| formula | symmetry | case | functional | remark | result |
|---|---|---|---|---|---|
| WMoPt3Al7 | P312 | -4.5% biaxial strain in the (11-20) plane | r2SCAN | - | N(E) within ~0.4 eV of E$_{F}$ 0.382 states/eV per atom; E$_{strained}$ − E$_{unstrained}$ 59.92 meV atom⁻¹; average in-plane stress (σ$_{xx}$ + σ$_{yy}$)/2 (tensile > 0) -15.02 GPa |
| W3MoTe8 | Pm | -3% uniaxial strain along [100] | PBE+D3(BJ) | - | N(E) within ~0.4 eV of E$_{F}$ 0.274 states/eV per atom; E$_{strained}$ − E$_{unstrained}$ 10.06 meV atom⁻¹; applied uniaxial stress (σ > 0 for tension) -4.354 GPa |
| CdMnTe$_{2}$ | Pmmm, No. 47 | [010]–[100] shear strain: +2.4% | revTPSS | doubtful | N(E) within ~0.4 eV of E$_{F}$ 0.185 states/eV per atom |
| YMg$_{2}$ | P6$_{3}$/mmc, No. 194 | - | revPBE | - | N(E) within ~0.4 eV of E$_{F}$ 1.060 states/eV per atom |
| B$_{13}$Ge$_{2}$ | R$\bar{3}$m, No. 166 | - | RPBE | - | N(E) within ~0.4 eV of E$_{F}$ 0.136 states/eV per atom |
| ordered PtSSe$_{0.5}$Te$_{0.5}$ | P3m1, No. 156 | - | PBE | - | N(E) within ~0.4 eV of E$_{F}$ 0.555 states/eV per atom |
| TiMoN2 | P-6 | - | r2SCAN | doubtful | N(E) within ~0.4 eV of E$_{F}$ 0.208 states/eV per atom |
| ordered Hf$_{0.5}$Zr$_{0.5}$Ta$_{1.5}$Nb$_{0.5}$C$_{3}$ | Cm, No. 8 | - | PBEsol | - | N(E) within ~0.4 eV of E$_{F}$ 0.299 states/eV per atom |